Computed values

Nb diffusion along the Σ7 (321)[-111] symmetric tilt grain boundary in bcc Mo
functional: PBEsol
remark: the same calculation in r2SCAN missed its lab check
E_seg relative to the most stable bulk Mo site (negative = bound): -0.26 eV